Calculated properties

[PBE+D4] sinoite (disilicon dinitride oxide), (1 1 0) slab, 9.4 Å film (remark: doubtful: it includes the strain energy of another functional's geometry): surface energy σ = 2.06 J/m^2
[SevenNet-0+D3(BJ) (machine-learned potential)] rhombohedral InGaO3 (0001) surface (space group No. 148), 9.4 Å film: surface energy σ = 1.32 J/m^2
[GGA-PBEsol] L12 Fe3Ge (1 1 1) surface, 6.2 Å film: surface energy σ = 1.86 J/m^2
[PET-OMAD-S (machine-learned potential)] tetragonal tantalum monophosphide (1 1 0) surface (space group No. 109), 7.1 Å film: surface energy σ = 2.57 J/m^2
[MACE-MPA-0 (machine-learned potential)] rhombohedral InAlCTe (11-20) surface (space group No. 160), 3.6 Å film: surface energy σ = 0.46 J/m^2
[PET-OMat-S+D3(BJ) (machine-learned potential)] orthorhombic magnesium silicon nitride (0 1 0) surface (space group No. 33), 16.2 Å film: surface energy σ = 2.44 J/m^2
[WC] rhombohedral ordered AlAs0.5Sb0.5 (11-20) surface (space group No. 160), 8.4 Å film (remark: doubtful: it includes the strain energy of another functional's geometry): surface energy σ = 0.62 J/m^2
[MACE-MPA-0 (machine-learned potential)] CdBe4S3Se2 (space group R3m), (11-20) surface, 5.4 Å film: surface energy σ = 0.35 J/m^2
[GGA-PBEsol] tetragonal Hf2Pd (1 0 0) surface (space group No. 139), 9.8 Å film: surface energy σ = 2.28 J/m^2
[PET-OMat-S+D3(BJ) (machine-learned potential)] trigonal ordered Cd0.5Zn0.5Te (11-20) surface (space group No. 156), 4.5 Å film: surface energy σ = 0.32 J/m^2
[PET-MAD-S 1.6 (machine-learned potential)] rhombohedral PdZnAl4 (11-20) surface (space group No. 166), 6.2 Å film: surface energy σ = 1.34 J/m^2
[GGA-PBEsol] hexagonal TiCu (11-20) surface (space group No. 187), 6.8 Å film (remark: doubtful: it includes the strain energy of another functional's geometry): surface energy σ = 1.87 J/m^2
[SevenNet-l3i5 (machine-learned potential)] rhombohedral ZrSiC2 (11-20) surface (space group No. 160), 6.6 Å film: surface energy σ = 1.03 J/m^2
[SevenNet-l3i5+D3(BJ) (machine-learned potential)] α-cristobalite silicon(IV) oxide (0 0 1) surface (space group No. 92), 7.1 Å film: surface energy σ = 2.10 J/m^2 [experimental value: SiO2 (phase not stated): mean surface energy 0.287 J/m²]
[MACE-MPA-0 (machine-learned potential)] monoclinic ordered Hf0.5Ti0.5O2 (0 0 1) surface (space group No. 12), 21.7 Å film: surface energy σ = 0.86 J/m^2
[GGA-PBE] trigonal ordered In0.5Ga0.5Bi (11-20) surface (space group No. 156), 4.6 Å film (remark: doubtful: it includes the strain energy of another functional's geometry): surface energy σ = 0.22 J/m^2
[PET-MAD-S 1.6+D3(BJ) (machine-learned potential)] gamma-TaNO (0 0 1) surface, 12.8 Å film: surface energy σ = 1.40 J/m^2
[r²SCAN] tetragonal lanthanum carbide (1 1 0) surface (space group No. 139), 11.2 Å film: surface energy σ = 0.67 J/m^2
[WC] theta-TaN (space group P-6m2), (11-20) surface, 7.3 Å film (remark: doubtful: it includes the strain energy of another functional's geometry): surface energy σ = 3.62 J/m^2
[GGA-PBEsol] tetragonal lithium iron arsenide (1 0 0) surface (space group No. 129), 5.7 Å film (remark: doubtful: it includes the strain energy of another functional's geometry): surface energy σ = 1.32 J/m^2
[GGA-PBEsol] monoclinic Te2Se (1 0 0) surface (space group No. 5), 7.2 Å film: surface energy σ = 0.21 J/m^2
[PET-MAD-S 1.6 (machine-learned potential)] rhombohedral AuGaAl (11-20) surface (space group No. 166), 8.5 Å film: surface energy σ = 1.08 J/m^2
[GGA-PBE] monoclinic ordered Cs0.5Rb0.5LuSe2 (0 1 0) surface (space group No. 12), 8.4 Å film: surface energy σ = 0.39 J/m^2
[r²SCAN] monoclinic In2AlP3 (0 1 0) surface (space group No. 9), 3.5 Å film: surface energy σ = 0.57 J/m^2
[r2SCAN+rVV10] CrN (space group P-6m2), (11-20) surface, 6.7 Å film (remark: doubtful: it includes the strain energy of another functional's geometry): surface energy σ = 3.14 J/m^2
[rigid-ion Morse (force field)] orthorhombic ordered Zr0.5Ti0.5O2 (1 0 0) surface (space group No. 31), 7.8 Å film: surface energy σ = 0.90 J/m^2
[GGA-PBEsol] rhombohedral ordered Cd0.5Hg0.5Te (11-20) surface (space group No. 160), 4.6 Å film: surface energy σ = 0.19 J/m^2
[LDA] FeNiSi4 (space group R-3m), (11-20) surface, 7.6 Å film (remark: doubtful): surface energy σ = 1.95 J/m^2
[SevenNet-l3i5 (machine-learned potential)] orthorhombic MnCoPtNi (1 1 0) surface (space group No. 25), 8.5 Å film: surface energy σ = 1.74 J/m^2
[PET-MAD-S 1.6 (machine-learned potential)] tetragonal YInN2 (0 0 1) surface (space group No. 141), 7.0 Å film: surface energy σ = 1.14 J/m^2
[GGA-PBE] orthorhombic VCo2NiSi2 (1 0 0) surface (space group No. 31), 3.6 Å film: surface energy σ = 2.17 J/m^2
[PET-OMat-S (machine-learned potential)] orthorhombic Ti2IrCo2Al (0 1 0) surface (space group No. 38), 5.6 Å film: surface energy σ = 2.06 J/m^2